formula	symmetry	case	method	thermoelectric power for 10²¹ electrons/cm³ at 600 K assuming a relaxation time inversely proportional to the density of states [uV/K]	Seebeck coefficient α with DOS-proportional scattering at a p-type doping level of 10²¹ cm⁻³ and 600 K [uV/K]
copper(I) vanadate	#121	temperature: 600, bands: hse06, doping: 21	Boltzmann transport with scattering in proportion to the density of states (r2SCAN's bands fitted to HSE06's, with spin-orbit coupling)	12	136
CsLaTe2	R-3m	temperature: 600, bands: hse06, doping: 21	Boltzmann transport with scattering in proportion to the density of states (r2SCAN's bands fitted to HSE06's, with spin-orbit coupling)	-34	0.0
realgar (tetraarsenic tetrasulfide)	#14	temperature: 600, bands: hse06, doping: 21	Boltzmann transport with scattering in proportion to the density of states (r2SCAN's bands fitted to HSE06's, with spin-orbit coupling)	-3	6
IrRh3P4Te4	#146	temperature: 600, bands: hse06, doping: 21	Boltzmann transport with scattering in proportion to the density of states (r2SCAN's bands fitted to HSE06's, with spin-orbit coupling)	-60	10
As2S3	Pnma	temperature: 600, bands: hse06, doping: 21	Boltzmann transport with scattering in proportion to the density of states (r2SCAN's bands fitted to HSE06's, with spin-orbit coupling)	-29	178
Ag3PSe4	#5	temperature: 600, doping: 21	scattering in proportion to the density of states in r2SCAN with spin-orbit coupling	64	106
rhombohedral copper scandium oxide	-	temperature: 600, bands: hse06, doping: 21	Boltzmann transport with scattering in proportion to the density of states (r2SCAN's bands fitted to HSE06's, with spin-orbit coupling)	-66	263
palladium diphosphide	#205	temperature: 600, bands: hse06, doping: 21	Boltzmann transport with scattering in proportion to the density of states (r2SCAN's bands fitted to HSE06's, with spin-orbit coupling)	-22	27